First-principles data

crystal, system, functional, remark, interatomic distance between bonded Ti and H atoms [Å], shortest Ti–N bond [Å], longest Ti–N bond length [Å]
clean TiN(100) surface, "surface Ti atom (bonded to H and 5 N; 0.1 Å below the adsorbate-free surface's top heavy atom; one of 2 alike) beside intact adsorbed SiH3Cl, coverage 0.86 per nm²", r²SCAN+rVV10, "at best metastable, as a reacted form is lower", 1.96, 2.05, 2.17